Formula, Space group, System, Functional, Remark, Result
LaCoSb2, P4/nmm, "(1 0 0) face, LaCoSb2 termination above LaCoSb2", r2SCAN, -, work function φ 3.69 eV
weberite-type Gd3NbO7, Cmcm, "(1 1 0) face, a half-occupied layer of O termination above 2 O and Gd, from the bulk band edges", r2SCAN, -, E_vac − E_CBM 2.88 eV
Mg2ZnIn, P4/mmm, "(100) surface, ending in half a plane of Mg over ZnIn", r2SCAN, -, work function φ 3.82 eV
Ba2LaBiO6, C2/m, vacant barium site, r2SCAN with HSE06 band edges, -, E(+4/+2) - E_VBM 0.42 eV; E_CBM - E(+4/+2) 3.08 eV; E(+2/+1) - E_VBM 0.82 eV; E_CBM - E(+2/+1) 2.68 eV
YAG (Y3Al5O12), Ia-3d, "Ta on Y's site, in the growth that favours it most", r2SCAN with HSE06 band edges, -, defect formation energy at the valence band maximum (q = +2) -6.15 eV; defect formation energy at the valence band maximum (q = +1) -2.59 eV; defect formation energy at the valence band maximum (q = 0) 2.40 eV; defect formation energy at the valence band maximum (q = -1) 8.49 eV; defect formation energy at the valence band maximum (q = -2) 15.65 eV
NiTi2S4, C2/m, "(2 0 -1) face, S termination above Ti", r2SCAN, -, out-of-plane displacement of outer sulfur atoms (positive away from the slab centre) 0.07 Å
ordered Hf0.5Zr0.5O2, Pc, "pair made of a tungsten-for-hafnium substitution and a lanthanum-for-hafnium substitution, ordered alloy", HSE06, the host may rearrange around La_Hf(+2), binding energy Eb (energy cost of separating the pair) for Fermi level at the host's own trapped hole's level -0.05 eV
TmPdAl, Pnma, "(1 0 0) face, Tm termination above Al", r2SCAN, -, isotropic part of the surface stress tensor (positive for tension) 1.1 N/m